First-principles data

Crystal & Space group & Method & Largest spin moment on one atom [μB] \\
\hline
BiCo4B3O10 & Cm, monoclinic & DFT-r2SCAN & 2.700 \\
YMnNbO6 & P312 & DFT-r2SCAN & 2.850 \\